First-principles data

| Crystal | Space group | System | Theory | Remark | Result |
|---|---|---|---|---|---|
| zinc blende boron monophosphide | F-43m | Ru replacing B, N_defect = 1e20 cm^-3, charge state +1, free-carrier scattering omitted | r2SCAN + T-matrix and Boltzmann transport | this method missed its lab check on dopants that give free carriers | lattice thermal conductivity at 300 K (free paths limited by boundaries to 20 nm) 26.8 W/(m K); lattice thermal conductivity at 300 K (free paths limited by boundaries to 100 nm) 58.4 W/(m K); lattice thermal conductivity at 300 K (free paths limited by boundaries to 1000 nm) 92.4 W/(m K) |
| hydroxylated bixbyite In₂O₃(111) surface with a bridging OH density of 3.4 nm⁻² | - | reaction O-ZnEt* + H2O → O-Zn(OH)* + C2H6 (co-reactant's ligand exchange; following O-H* + ZnEt2 → O-ZnEt* + C2H6; the grafted Zn is bonded to one O and one OH of the surface), cell cross-section 1.78 nm² parallel to the surface | transition-state theory on HSE06-D3(BJ)//r2SCAN+rVV10 | r2SCAN+rVV10 missed its lab check on barriers | log10 of the rate of crossing the barrier in s⁻¹ (from the gas at 1 Torr, per free site, 200 °C) -1.8; log10 of the rate of crossing the barrier in s⁻¹ (from the gas at 1 Torr, per free site, 300 °C) -1.2; log10 of the rate of crossing the barrier in s⁻¹ (from the gas at 1 Torr, per free site, 400 °C) -0.7; log10 of the rate constant of crossing the barrier in s⁻¹ (from the adsorbed state, 100 °C) -4.0; log10 of the rate constant of crossing the barrier in s⁻¹ (from the adsorbed state, 200 °C) -0.4; log10 of the rate constant of crossing the barrier in s⁻¹ (from the adsorbed state, 300 °C) 1.9 |
| Ge (Fd-3m) doped with 1.56 at.% substitutional As (6.8×10²⁰ cm⁻³) | - | periodic dopants in charge state q = 0, undoped lattice parameters from r2SCAN, w/o SOC, CB edge taken as Ec(L) | LAK on r2SCAN geometries | not checked against measurements | Fermi level above the conduction band edge (undoped host with as many electrons in rigid bands) 0.374 eV; density of states at the Fermi level (undoped host with as many electrons in rigid bands) 4.8e+21 per eV per cm³ |
| O vacancy in the vicinity of the a-Al₂O₃/a-HfO₂ interface | - | 1.9 Å into the amorphous HfO2 from interface 1, total charge +2, reaction: H in the O vacancy + H on a nearby anion → the vacancy + H2 | HISS + transition-state theory with a kT/h prefactor | one path at one site in one model; not checked against measurements | log10 of the zero-point-corrected reverse rate per second (at 125 °C) -21.3; log10 of the zero-point-corrected reverse rate per second (at 400 °C) -7.1 |
| bare (100)-oriented silicon surface with asymmetric dimers in a primitive (2×2) pattern | - | Hf atom (in C9H17HfN2; bonded to 2 N and 5 C, and to 2 Si of the surface) of the adsorbed product of the step HfCp(NMe2)3 → Hf(C5H5)(NMe2)2* + NMe2*, surface concentration Γ = 0.85 nm⁻² | HSE06 ΔSCF on r2SCAN+rVV10 geometries | not checked against measurements; the product may have lower forms; less sure, as electrons probably drifted into a level that the hole pulls down; less sure for a transition metal in a compound | core-level Hf 4f7/2 binding-energy shift (relative to Hf bonded to 3 N and 5 C in gaseous HfCp(NMe2)3) 0.63 eV |
| gaseous BeH2 | - | name: beryllium dihydride | ωB97X-D3(BJ) | - | zero-point energy 0.353 eV |
| NH₂/NH-terminated amorphous Si₃N₄ (4.3 NH₂/nm², 4.3 NH/nm²) | - | reaction [C2HN3]H* + RuO4 → [C2HN3]ORuO2(OH)* at a full inhibitor layer of 1,2,4-triazole (bound by triazole + NH2* → C2H2N3* + NH3; 3.4 per nm²), less one molecule per cell,, surface cell area 1.16 nm², p = 10 Pa | transition-state theory on optB88-vdW//r2SCAN+rVV10 | not checked against measurements; its edge-sharing tetrahedra may be unusually reactive; one patch of a glass that a learned potential made; the slab has a lower form; with estimated vibrations | Arrhenius activation energy of the reaction from the adsorbed state (250 °C) 1.11 eV; log10 of the rate constant of the reaction from the adsorbed state in s⁻¹ (250 °C) 1.2; log10 of the reverse rate constant in s⁻¹ (250 °C) -4.6; log10 of the reaction probability per collision (250 °C) -8.5 |
| SiI3OH adsorbed on Mo/Si-terminated tetragonal MoSi2(110) | - | - | rev-vdW-DF2 | this method missed its lab check | adsorption energy (negative if bound) -3.02 eV; formation energy (against H2O(g), SiH4(g), HI(g) and H2(g)) -5.83 eV |
| gas-phase dissociative ionization e⁻ + Mo(iPr)Cl5 → MoCl5⁺ + iPr + 2 e⁻ | - | - | PBE0-D3(BJ)//ωB97X-D3(BJ) | not checked against measurements | thermochemical threshold energy at 0 K 9.59 eV |
| amorphous SiO₂ with an areal OH density of 4.1 groups/nm² | - | reaction O-H* + Si(nPr)(OMe)3 → O-Si(nPr)(OMe)2* + MeOH (first ligand exchange), cell cross-section 1.45 nm² parallel to the surface | r2SCAN+rVV10 | not checked against measurements; one patch of a glass that a learned potential made | adsorption energy before reaction (negative if bound) -1.42 eV; reaction energy (from the separated reactants to the separated products) -0.93 eV; reaction energy (from the separated reactants to the adsorbed products, before desorption) -1.42 eV; desorption energy of the gaseous product 0.49 eV |
| antipolar orthorhombic (Pbca) ZrO2 with Ge on 6.25% of the cation sites | - | clamped to the polar phase's (001) plane at +2% biaxial strain, in its own lowest orientation, one quasi-random Zr30Ge2O64 cell | r2SCAN+rVV10 | not checked against measurements | energy relative to the polar Pca21 film 35.1 meV per formula unit |
| clean GaN(0001) with a 2×2 Ga-adatom reconstruction | - | reaction CH4(g) → CH3* + H* (dissociative adsorption; CH3 goes to the Ga rest atom and H to the Ga adatom) at an adatom and the nearest rest atom (bare Ga and bare Ga), cell cross-section 1.05 nm² parallel to the surface | RPBE//r2SCAN+rVV10 | r2SCAN+rVV10 missed its lab check on barriers | activation barrier (from the adsorbed state) 1.33 eV; transition-state energy (relative to the separated reactants) 1.63 eV; reverse barrier 1.77 eV; overall barrier (largest rise from any state to a later one) 1.63 eV |
| adsorbate-free W (110) facet | - | C atom (bonded to O and Mo, and to 3 W of the surface; one of 3 alike) of intact adsorbed Mo(CO)6, surface concentration Γ = 0.88 nm⁻² | RPBE ΔSCF on r2SCAN+rVV10 geometries | not checked against measurements; at best metastable, as a reacted form is lower | core-level C 1s binding-energy shift (relative to C bonded to O and Mo in gaseous hexacarbonylmolybdenum, after adding the adsorbate-free surface's work function) -3.79 eV |
| Mo(CH₃)Cl₄/Mo(111) | - | - | optB88-vdW//rev-vdW-DF2 | the same calculation in rev-vdW-DF2 missed its lab check; some starts fell apart, so it may be short-lived | formation energy (against Mo(s), CH4(g), HCl(g) and H2(g)) -6.42 eV |
| InGaZnO₄ in a low-density amorphous state at 5.53 g/cm³ | - | O atom (bonded to 1 In, 1 Ga and 2 Zn at 1.87 to 2.48 Å), quenched structure 2, no defects | LAK on r2SCAN geometries | such values missed their lab check; a learned potential made the glass | quadrupole coupling C_Q of ¹⁷O 3.10 MHz |
| Al–F bond cleavage in Al(N(CH₃)₂)F₂* to give Al(N(CH₃)₂)F* and F* on the Al-terminated γ-TiAl(110) surface | - | - | rev-vdW-DF2 | this method puts whole depositions too far uphill | reaction energy (each species adsorbed separately) 0.50 eV |
| monoclinic zirconium(IV) oxide | P2₁/c | La replacing Zr, charge state -1 | r2SCAN meta-GGA | - | Bader charge of Zr (mean over 4 atoms 3.5 Å from the defect's centre) 2.65 e; Bader charge of Zr (mean over 2 atoms 3.6 Å from the defect's centre) 2.66 e; Bader charge of O (one atom 3.6 Å from the defect's centre) -1.32 e; Bader charge of Zr (one atom 4.0 Å from the defect's centre) 2.64 e; Bader charge of O (one atom 4.6 Å from the defect's centre) -1.35 e |
| 4H-carborundum | P6₃mc | Au replacing C, 2b site, CN = 4 (Si), d_avg = 1.88 Å | r2SCAN meta-GGA | this charge state isn't settled | distance from the Au atom to its nearest neighbour, Si (charge +1) 2.23 Å; displacement of the Au atom from the lattice site (charge +1) 0.18 Å; distance from the Au atom to its nearest neighbour, Si (charge -1) 2.21 Å; displacement of the Au atom from the lattice site (charge -1) 0.11 Å |
| gaseous MgCl(OMe)⁻ | - | doublet, anion of: chloro(methoxo)magnesium | ωB97X-D3(BJ) | - | zero-point energy 1.128 eV; lowest harmonic wavenumber 70 cm-1; highest harmonic wavenumber 2953 cm-1 |
| orthorhombic antipolar HfO₂ (space group No. 61, Pbca) containing tellurium on 3.12% of its cation sites | - | σ = 0, single SQS configuration, Hf₃₁TeO₆₄ | DFT (PBEsol) | not checked against measurements | shortest edge of the pseudocubic cell 5.000 Å; middle edge of the pseudocubic cell 5.056 Å; longest edge of the pseudocubic cell 5.226 Å |
| (2×2)-O_hcp/Ru(0001) at θ_O = 0.25 | - | Zr atom (bonded to 3 N and 5 C, and to O of the surface) of intact adsorbed ZrCp(NMe2)3, surface concentration Γ = 0.99 nm⁻² | PBEsol ΔSCF on r2SCAN+rVV10 geometries | not checked against measurements; less sure for a transition metal in a compound | core-level Zr 3d5/2 binding-energy shift (relative to Zr bonded to 3 N and 5 C in gaseous ZrCp(NMe2)3, after adding the adsorbate-free surface's work function) 0.44 eV |
| isolated neutral F–Tc atom pair | - | lowest state found, E_int/Vnn, with Vnn the nuclear repulsion energy | scalar-relativistic r2SCAN | not checked against measurements | screening function (0.2 Å apart) 0.264; screening function (0.25 Å apart) 0.206; screening function (0.3 Å apart) 0.161; screening function (0.35 Å apart) 0.128; screening function (0.4 Å apart) 0.103; screening function (0.45 Å apart) 0.0848 |
| P42/nmc tetragonal ZrO₂:(Y,F), Y on 12.5% of cation sites, F on 6.25% of anion sites | - | σ = 0, single SQS configuration, Zr₂₈Y₄O₆₀F₄ | r2SCAN+rVV10 | not checked against measurements | shortest edge of the pseudocubic cell 5.128 Å; middle edge of the pseudocubic cell 5.131 Å; longest edge of the pseudocubic cell 5.226 Å |
| magnesium monoxide | Fm-3m | K at an interstitial site | DD-RSH-CAM + a hydrogenic model with r2SCAN's band mass | a lower state may be missing; the host's gap may be too wide; this method missed its lab check | transition level above valence band (+1/0) 8.47 eV; transition level below conduction band (+1/0) 0.05 eV |